First-principles data

rigid-ion Morse (force field) predicts that theta-Al2O3 (C2/m) has a lowest optical phonon frequency at Γ (imaginary shown as negative) of 179.7 cm-1.
SevenNet-0 (machine-learned potential) gives Mn2SSe (R-3m) (+3% biaxial strain in the (0001) plane) a lowest optical phonon frequency at Γ (imaginary shown as negative) of 102.5 cm-1.
MACE-MPA-0 (machine-learned potential) gives AlInMg₂O₅ (P6₃/mmc) a lowest optical phonon frequency at Γ (imaginary shown as negative) of 45.02 cm-1.
DFT-LDA predicts that BiSbSe₂Te (R3m) (+2.4% biaxial strain in the (0001) plane) has a lowest optical phonon frequency at Γ (imaginary shown as negative) of 51.32 cm-1.
PET-MAD-S 1.6 (machine-learned potential) gives ordered Mg₀.₅Zn₀.₅ (P-6m2) a lowest optical phonon frequency at Γ (imaginary shown as negative) of 140.8 cm-1.
PET-OMAD-S (machine-learned potential) predicts that ordered Mg₀.₅Cd₀.₅GeO₃ (R3) has a lowest optical phonon frequency at Γ (imaginary shown as negative) of 128.8 cm-1.
r²SCAN gives Cu₆PtNi (Fm-3m) a lowest optical phonon frequency at Γ (imaginary shown as negative) of 92.15 cm-1.
DFT-LDA predicts that Si₂CGe (P3m1) (-2.4% uniaxial strain along [0001]) has a lowest optical phonon frequency at Γ (imaginary shown as negative) of 104.8 cm-1.
SevenNet-0 (machine-learned potential) gives NaInO₂ (sodium indate) (R-3m) (on the lattice of AgInO2) a lowest optical phonon frequency at Γ (imaginary shown as negative) of -120.3 cm-1.
GGA-PBE gives C40 chromium disilicide (P6₂22) a lowest optical phonon frequency at Γ (imaginary shown as negative) of 201.8 cm-1.
DFT-LDA predicts that ordered W₀.₂₅Mo₀.₇₅S₂ (Imm2) has a lowest optical phonon frequency at Γ (imaginary shown as negative) of 35.98 cm-1.
PET-OMat-S (machine-learned potential) gives AuIn₄Sb₅ (R3m) a lowest optical phonon frequency at Γ (imaginary shown as negative) of 14.76 cm-1.
GGA-PBE gives 3C-SiC (F-43m) (+1% biaxial strain in the (001) plane) a lowest optical phonon frequency at Γ (imaginary shown as negative) of 763.9 cm-1.
rev-vdW-DF2 gives ordered Ge₀.₇₅Si₀.₂₅ (P-4m2) a lowest optical phonon frequency at Γ (imaginary shown as negative) of 82.21 cm-1.
PET-OMat-S (machine-learned potential) gives TiMoCo4 (F-43m) a lowest optical phonon frequency at Γ (imaginary shown as negative) of -75.22 cm-1.
r²SCAN predicts that ordered Si₀.₅Ge₀.₅ (P-3m1) has a lowest optical phonon frequency at Γ (imaginary shown as negative) of 65.96 cm-1.